crystal	symmetry	theory	result
Ba4PbZr3O12	Im-3m	r2SCAN with spin–orbit coupling	valence-band spin-splitting energy 0.00 meV; linear-in-k valence-band spin-splitting parameter 0.00 eV Å; conduction-band spin splitting 0.00 meV; conduction-band spin-splitting coefficient α 0.00 eV Å
orthorhombic HfTa₅	Cmmm, orthorhombic	r²SCAN	wavelength of the dip in reflectivity 500 nm; reflectance at the dip 36 %
Sc2RhGa3	P63/mmc	r²SCAN	optical dielectric constant (real part, 633 nm) 4.7; imaginary permittivity ε″ at 633 nm 22
orthorhombic NiCoPdS₄	Imma, orthorhombic	r²SCAN	L* value 76; CIE a* -2; CIELAB yellow-blue coordinate b* 3; C* value in CIELAB color space 3
orthorhombic La₅YAu₆	Immm, orthorhombic	r²SCAN	NN Y–Au separation 3.07 Å; NN La–Au separation 3.18 Å
trigonal KPtTeO₆	P312, trigonal	r²SCAN	⟨q_Bader⟩(K) 0.90 e; ⟨q_Bader⟩(Pt) 1.82 e; ⟨q_Bader⟩(Te) 3.32 e; ⟨q_Bader⟩(O) -1.01 e
triclinic Tl₂AuInBr₆	P1, triclinic	r2SCAN+rVV10	E(VB) − E(VB−1) 0.38 eV
monoclinic RbLiPbO₂	C2/m, monoclinic	r2SCAN+rVV10	⟨q_Bader⟩(Rb) 0.81 e; ⟨q_Bader⟩(Li) 0.87 e; ⟨q_Bader⟩(Pb) 1.06 e; ⟨q_Bader⟩(O) -1.38 e
C6H5Cl2N	P21/c	r2SCAN+rVV10	E(VB) − E(VB−1) 0.00 eV
CdAs	Pbca	HSE06	calculated E_gap 0.63 eV
orthorhombic BaAg₂SbSe₄	I222, orthorhombic	r2SCAN+rVV10	formation energy per atom -0.68 eV per atom
hexagonal Ti₄ZnC₂Sb	P6̄m2, hexagonal	r²SCAN	optical dielectric constant (real part, 633 nm) -5.5; imaginary permittivity ε″ at 633 nm 15